DFT results

Sc6Ge2As3Te [C2/m] by r2SCAN meta-GGA => 3d-projected local density of states at the Fermi level per eV per scandium atom 0.30, 4s-projected local density of states at the Fermi level per eV per germanium atom 0.003, 4p-projected local density of states at the Fermi level per eV per germanium atom 0.60, 4s-projected local density of states at the Fermi level per eV per arsenic atom 0.002, 4p-projected local density of states at the Fermi level per eV per arsenic atom 0.11, 5s-projected local density of states at the Fermi level per eV per tellurium atom 0.001
C12H8O2S [P2_1] by r2SCAN+rVV10 => elastic tensor component C11 23.9 GPa, elastic tensor component C12 3.4 GPa, elastic tensor component C13 11.7 GPa, elastic tensor component C22 14.4 GPa, elastic tensor component C23 7.0 GPa, elastic tensor component C33 21.2 GPa
BaSrMn2O5 [P4/mmm] by r2SCAN meta-GGA => Néel temperature T_N 262 K, magnetic transition temperature (MFA) 493 K, paramagnetic Curie temperature θ_p -529 K, spin wave (SW) bandwidth W_SW 71 meV, maximum magnon velocity 28 km/s
C20H22Ag2F12O4S4 [P-1] by r2SCAN+rVV10 => calculated E_g 2.8 eV
Hf4GaAl [P4/mcc] by r2SCAN meta-GGA => L* 72, a* value 0.00, colour coordinate b* -5, chroma in the CIE L*a*b* colour space 5
La2PdAu3Zn4 [P-4m2] by r2SCAN meta-GGA => small-sphere absorption in water over the 400–700 nm range 28 μm²/μm³, small-sphere absorption in water over the 700–1350 nm range 4.2 μm²/μm³
FeRu4Ir4 [I4/mmm] by r2SCAN meta-GGA => product of resistivity and electron mean free path along the least favourable axis 9.12 ×10⁻¹⁶ Ω m², current spin polarization -6 %
TaHS [P-3m1] by r2SCAN+rVV10 => EFG tensor eigenvalue V_zz for Ta -7.84 ×10²¹ V/m², EFG asymmetry parameter η at the Ta site 0.00, Ta quadrupolar coupling constant C_Q (absolute value) 601 MHz, highest Ta NQR frequency 129 MHz, EFG tensor eigenvalue V_zz for H -0.86 ×10²¹ V/m², EFG asymmetry parameter η at the H site 0.00
Li6Np2O7 [P-1] by r2SCAN+U => nearest-neighbour bond length d(Li–O) 1.88 Å, nearest-neighbour bond length d(Np–O) 2.16 Å
NbRhGa [P-62m] by r2SCAN meta-GGA => 4d-projected local density of states at the Fermi level per eV per niobium atom 0.72, 4d-projected local density of states at the Fermi level per eV per rhodium atom 0.46, 4s-projected local density of states at the Fermi level per eV per gallium atom 0.014, 4p-projected local density of states at the Fermi level per eV per gallium atom 0.26
YbCdTiSbO7 [Imma] by r2SCAN meta-GGA => nearest-neighbour bond length d(Ti–O) 1.92 Å, nearest-neighbour bond length d(Sb–O) 1.96 Å, nearest-neighbour bond length d(Yb–O) 2.19 Å, nearest-neighbour bond length d(Cd–O) 2.22 Å
Ti4SbN2S [P-6m2] by r2SCAN meta-GGA => average Bader charge of Ti 1.53 e, average Bader charge of Sb -0.96 e, average Bader charge of N -1.92 e, average Bader charge of S -1.32 e
KNa2LaBr6 [R3] by r2SCAN+rVV10 => mean atoms-in-molecules (AIM) basin volume for K 22.0 Å³, mean atoms-in-molecules (AIM) basin volume for Na 9.6 Å³, mean atoms-in-molecules (AIM) basin volume for La 22.2 Å³, mean atoms-in-molecules (AIM) basin volume for Br 44.1 Å³
Li5MnBr8 [Cmmm] by r2SCAN+U => atomic volume 23 Å3/atom
Au2HfGa [I4/mmm] by r2SCAN meta-GGA => 5d-projected local density of states at the Fermi level per eV per gold atom 0.098, 5d-projected local density of states at the Fermi level per eV per hafnium atom 0.74, 4s-projected local density of states at the Fermi level per eV per gallium atom 0.11, 4p-projected local density of states at the Fermi level per eV per gallium atom 0.27
NbVNiPt [Pmmm] by r2SCAN meta-GGA => bare plasma frequency ω_pl 5.77 eV, square root of the mean-square Fermi velocity 5.10 ×10⁵ m/s, ρ·λ 8.19 ×10⁻¹⁶ Ω m², smallest principal plasma frequency 5.69 eV, highest plasma frequency ω_p in any direction 5.89 eV, ρλ product along the best axis 7.67 ×10⁻¹⁶ Ω m²
La2MgIr2 [P4/mbm] by r2SCAN meta-GGA => interband ε_2 at 0.5 eV 69, interband ε_2 at 0.75 eV 39, interband ε_2 at 1 eV 31, interband ε_2 at 1.25 eV 34, interband ε_2 at 1.5 eV 32, interband ε_2 at 2 eV 27
Mg3In13 [Amm2] by r2SCAN meta-GGA => product of resistivity and electron mean free path along the least favourable axis 13.3 ×10⁻¹⁶ Ω m²
Ag2GaAl6 [Immm] by r2SCAN meta-GGA => mean atoms-in-molecules (AIM) basin volume for Ag 20.6 Å³, mean atoms-in-molecules (AIM) basin volume for Ga 18.7 Å³, mean atoms-in-molecules (AIM) basin volume for Al 14.9 Å³
C8H8N6O3 [P-1] by r2SCAN+rVV10 => calculated E_g 2.8 eV
Ta6VW5 [Immm] by r2SCAN meta-GGA => atomic volume 17 Å3/atom
LiB5O7(OH)2 [P21/c] by r2SCAN meta-GGA => formation energy from the elements -2.3 eV/atom
La5Se5S2 [C2/m] by r2SCAN+rVV10 => average Bader charge of La 1.82 e, average Bader charge of Se -1.30 e, average Bader charge of S -1.31 e
Ni4Pd3Pt [I4/mmm] by r2SCAN meta-GGA => atomic volume 13 Å3/atom